Simulation summary

With PBEsol, we obtain for the (001) surface plane of Br4Cl2K2Nb (C2/m) (11.8 Å film) an electronic density of states near the Fermi level (within about 0.2 eV) of 1.040 states/eV per atom. With MVS, we obtain for the (100) surface plane of MoTa5 (C2/m) (14.7 Å film) an E_vac − E_F of 3.67 eV. With MS0, we obtain for the (11-20) surface of K2Na2HgAs2 (R-3m) (10.6 Å film) an IP of 3.25 eV. With HSE06+D3, we obtain for Re2SeTe3 (P-1) a lattice parameter along the a axis of 6.879 Å, a unit-cell parameter b of 7.040 Å, a unit cell dimension c of 7.137 Å, a D_calc of 9.550 g/cc, a mean distance to the closest neighbouring atom of 2.554 Å and an average spacing between neighboring layers of 6.840 Å.